Calculated properties

When CaPd4Sn2 [I4/mcm] is calculated with GGA-PBEsol, the bulk modulus is 120 GPa.
We ran BLYP on the (001) surface of InAlSe2 [C2/c] (9.8 Å film) and found that its electron affinity is 3.16 eV.
We ran HSE on the (1 1 0) cubic intermetallic Fe2NiGa surface [F-43m, No. 216] (6.0 Å film) and found that its density of states within about 0.2 eV of the Fermi level is 0.280 states/eV per atom and its largest spin moment on one atom is 3.303 μB.
When a neutral Bi-on-Te antisite (site 2 of 5) in Bi3SbSTe5 [Cm] (30-atom cell, from the pure elements) is calculated with rVV10, the defect formation energy is 1.23 eV.
We ran HSE on a neutral vacant scandium site (site 2 of 3) in orthorhombic intermetallic Sc5Rh6Ga [Immm, No. 71] (24-atom cell) and found that its density of states within about 0.4 eV of the Fermi level is 0.253 states/eV per atom.
We ran DD-r2SCANH on a neutral titanium antisite on the potassium site (site 1 of 2) in tetragonal potassium titanium tungsten nitride K2TiWN4 [I-4, No. 82] (40-atom cell) and found that its theoretical gap between filled and empty levels is 0.000 eV, its net spin moment of the cell is 3 μB and its largest spin moment on one atom is 1.676 μB.
We ran HSE on the (11-20) rhombohedral ordered AlP0.4Sb0.6 surface [R3m, No. 160] (6.2 Å film) and found that its theoretical band gap is 0.66 eV.
When an arsenic dopant on a selenium site (site 2 of 4) in triclinic CdZn5S2Se4 [P1, No. 1] (1 in 8) is calculated with r²SCAN (remark: doubtful: the moment doesn't fit the electron count, so bands are partly filled on this k-mesh), the net spin moment of the cell is 0.556 μB and the largest spin moment on one atom is 0.112 μB.
We ran GGA-PBEsol on a neutral barium interstitial in orthorhombic intermetallic Ba5Ag3 [Fmmm, No. 69] (32-atom cell, Ba-rich) and found that its defect formation energy is 1.39 eV.
We ran HISS on NbB2 [P63/mmc] and found that its density of states within about 0.4 eV of the Fermi level is 0.083 states/eV per atom.
We ran GGA-PBEsol on a vanadium dopant on a tantalum site in orthorhombic tantalum pentoxide [Cmmm, No. 65] (1 in 8) and found that its substitution energy is 2.36 eV.
When the (1 1 0) tetragonal intermetallic Hf4RhIn surface [P4/mmm, No. 123] (9.1 Å film) is calculated with GGA-PBEsol, the density of states within about 0.2 eV of the Fermi level is 0.897 states/eV per atom.
We ran GGA-PBEsol on the (1 0 0) orthorhombic cadmium mercury telluride Cd2HgTe3 surface [Pmn21, No. 31] (4.6 Å film) and found that its electron affinity is 3.51 eV.
When orthorhombic ordered FrZn0.5Cd0.5Sb0.25As0.75 [Imm2, No. 44] is calculated with GGA-PBEsol, the energy of mixing from Fr2ZnCdAs2 and Fr2ZnCdSb2 in the P-6m2 structure is 21.75 meV/atom.
When a (110) film of Hf5In3 (about 11 Å thick ({100} on the underlying cubic axes), with Sn for the outermost In) is calculated with GGA-PBEsol, the theoretical band gap is 0.00 eV.
When a vanadium dopant on a mercury site in cinnabar mercury telluride (1 in 12) is calculated with r²SCAN, the theoretical widest gap near the Fermi level is 0.650 eV and the theoretical gap between filled and empty levels is 0.650 eV. Experiment gives undoped HgTe (phase not stated) a band gap of 0.0 eV (zero-gap material).
We ran r²SCAN on rhombohedral yttrium scandium aluminum nitride YSc4Al3N8 [R3m, No. 160] and found that its lattice constant a is 3.109 Å and its lattice constant c is 60.77 Å.
We ran r2SCAN+D3(BJ) on monoclinic YLuCl2Br4 [C2, No. 5] and found that its energy of formation is -2.43 eV/atom.
When a neutral B interstitial in BaPdSb2 [P21/m] (32-atom cell, from the pure elements) is calculated with optB88-vdW, the defect formation energy is 2.75 eV.
We ran r²SCAN on monoclinic indium aluminum antimonide InAl5Sb6 [Pm, No. 6] and found that its theoretical widest gap near the Fermi level is 1.339 eV and its theoretical gap between filled and empty levels is 1.339 eV.
When a nitrogen dopant on an oxygen site in cubic barium platinum indium oxide Ba2PtInO6 [Fm-3m, No. 225] (1 in 24) is calculated with r2SCAN+D3(BJ)-ATM, the density of states within about 0.4 eV of the Fermi level is 0.542 states/eV per atom.
When Ca3PbCu4As4F4 [I4mm] is calculated with HSE, the theoretical band gap is 0.00 eV.
When trigonal intermetallic Mg3RhAg2 [P-3m1, No. 164] is calculated with HSE, the density of states within about 0.4 eV of the Fermi level is 0.259 states/eV per atom.
We ran HSE12s on a copper dopant on a tungsten site in orthorhombic tungsten diphosphide [Cmc21, No. 36] (1 in 12) and found that its density of states within about 0.4 eV of the Fermi level is 0.129 states/eV per atom.